At the PBEsol level, tetragonal Ra2AcSbO6 (#87) shows a calculated band gap E_g of 3.40 eV.